DFT results

[PBEsol ΔSCF on r²SCAN+rVV10 geometries] clean Mo(110) surface, surface Mo atom (bonded to H and 10 Mo, and to Al of the adsorbate; level with the adsorbate-free surface's top heavy atom) beside the adsorbed product of the step AlHMe2 → AlMe2* + H*, coverage = 0.89/nm2 (remark: its lab check passed, but had no case like this; the product may have lower forms): binding energy of the Mo 3d5/2 photoemission line (zero at the Fermi level, calibrated using one measured line) = 227.60 eV, Mo 3d5/2 chemical shift referenced to the substrate's own Mo 3d5/2 line = -0.30 eV